Calculated properties

With r²SCAN, we obtain for a neutral Se vacancy (site 3 of 3) in Cd2Hg2SSe3 [Pm] (32-atom cell) an average outward movement of the atoms coordinating the defect site of -0.191 Å and a largest displacement of a host atom of 1.692 Å. Calculations on a neutral Cr monovacancy (V_Cr) in MoCrC [P3m1, No. 156] (27-site supercell) with r²SCAN yield an average outward movement of the atoms coordinating the defect site of -0.017 Å and a largest displacement of a host atom of 0.048 Å. With r²SCAN, we obtain for a neutral Y vacancy in Y2Rh3Cu [R-3m] (24-atom cell) an average outward movement of the atoms coordinating the defect site of -0.069 Å and a largest displacement of a host atom of 0.539 Å. With r²SCAN, we obtain for a neutral Ti monovacancy (V_Ti) (next to 1 Al, 8 Ru and 5 Ti) in Ti5Ru8Al3 [P2/m, No. 10] (32-site supercell) an average outward movement of the atoms coordinating the defect site of -0.025 Å and a largest displacement of a host atom of 0.070 Å. With PBEsol, we obtain for a neutral Ga-on-Sr antisite in SrAg3Ga2 [P-1] (24-atom cell) an average outward movement of the atoms coordinating the defect site of -0.018 Å and a largest displacement of a host atom of 0.320 Å. With r²SCAN, we obtain for a neutral Sc monovacancy (V_Sc) in MgY3Sc3Se8 [R-3m, No. 166] (30-site supercell) an average outward movement of the atoms coordinating the defect site of 0.016 Å and a largest displacement of a host atom of 0.079 Å. With r²SCAN, we obtain for a neutral Sr vacancy in Sr2YAsO6 [R-3] (30-atom cell) an average outward movement of the atoms coordinating the defect site of 0.044 Å and a largest displacement of a host atom of 0.116 Å. With r²SCAN, we obtain for a neutral P vacancy in Ga4AlN4P [Imm2] (50-atom cell) an average outward movement of the atoms coordinating the defect site of -0.192 Å and a largest displacement of a host atom of 0.420 Å. Calculations on a neutral Sc vacancy (next to 2 As, 3 P and 1 Sb) in Sc6P3As2Sb [C2/m] (36-atom cell) with r²SCAN yield an average outward movement of the atoms coordinating the defect site of -0.019 Å and a largest displacement of a host atom of 0.320 Å. With r²SCAN, we obtain for a neutral Ga monovacancy (V_Ga) in FeCoGa2 [P4/mmm, No. 123] (32-site supercell) an average outward movement of the atoms coordinating the defect site of -0.197 Å and a largest displacement of a host atom of 0.402 Å. With PBEsol, we obtain for neutral antisite Co on the C sublattice (Co_C) in La2CoCuC [P4/mmm, No. 123] (30-site supercell) an average outward movement of the atoms coordinating the defect site of 0.235 Å and a largest displacement of a host atom of 0.824 Å. With r²SCAN, we obtain for a neutral Au monovacancy (V_Au) (site 1 of 4) in Mg2MnAu9 [P4/mmm, No. 123] (24-site supercell) an average outward movement of the atoms coordinating the defect site of -0.040 Å and a largest displacement of a host atom of 0.064 Å.